DFT results

According to LDA, ordered W0.5Mo0.5O3 (Pmm2, no. 25) (P = 5 GPa) (remark: doubtful: the gap is so narrow that the bands may be crossed or inverted) has a calculated E_gap of 0.02 eV. At the LDA level, ordered Zr0.25Ti0.75Si (Pmmm, no. 47) (ε_[100] = +2%, uniaxial) shows a calculated E_gap of 0.00 eV. When In0.5Ga0.5P (phase not stated) is measured, the band gap is 1.8 eV. According to PBE+D3(BJ), ordered In0.5Ga0.5P (P3m1, no. 156) has a calculated E_gap of 0.57 eV. At the r2SCAN level, ZrTiGe2 (Pmmn) (at 9 GPa) shows a calculated E_gap of 0.00 eV. At the PBE level, PbRu3O8 (Cmmm, no. 65) shows a calculated E_gap of 0.00 eV. According to PBE0@PBE, ordered AgCl0.5Br0.5 (R-3m, no. 166) (+3% (0001) biaxial strain, out-of-plane dimension fixed) has a calculated E_gap of 2.87 eV. According to optB88-vdW, HfTa3C4 (Pmmm, no. 47) has a calculated E_gap of 0.00 eV. According to HSE06, Pb2ZrTiO6 (Pmm2) (+0.5% biaxial strain in the (010) plane) (remark: doubtful: the step to a band edge, which was taken from another method's bands, may not hold here) has a calculated E_gap of 3.60 eV. At the PBE0@PBE level, ordered Na0.5Li0.5Ta0.5Nb0.5O3 (R3, no. 146) (+2% (10-10) biaxial strain, out-of-plane dimension fixed) shows a calculated E_gap of 5.70 eV. When GeTe (R3m) is measured, the optical gap is 0.8 eV (crystalline, approximate absorption edge, probably Burstein-shifted above the true gap). At the rVV10 level, GeTe (P63/mmc, no. 194) shows a calculated E_gap of 0.00 eV. Measurements on unstrained BaTiO3 (Pm-3m) find a band gap of 3.41 eV (thermal gap from high-temperature equilibrium conductivity (above 600 C), conductivity minimum vs PO2). According to PBEsol, BaTiO3 (Pm-3m, no. 221) (at the lattice parameters of SrTiO3) has a calculated E_gap of 1.89 eV. At the PBE level, TaCuCo2 (P4/mmm) shows a calculated E_gap of 0.00 eV. According to PBE, Hf2W2AlC3 (P-3m1, no. 164) ((0001) biaxial strain, ε = +3%) has a calculated E_gap of 0.00 eV. Experimentally, SiO2 (P3221) has a band gap of 9.0 eV (quartz, approximate). According to HSE06@PBE, alpha-quartz SiO2 (P3221) has a calculated E_gap of 7.67 eV. As measured, unstrained MoN (hexagonal, ordered, P63mc) has a band gap of 0 eV (a metal, no gap). According to PW91, δ-MoN (P63mc) (+2% biaxial strain in the (0001) plane) has a calculated E_gap of 0.00 eV. According to LDA, ordered Hg0.5Mg0.5Se (P3m1, no. 156) (P = 1 GPa) (remark: doubtful: the gap is so narrow that the bands may be crossed or inverted) has a calculated E_gap of 0.12 eV.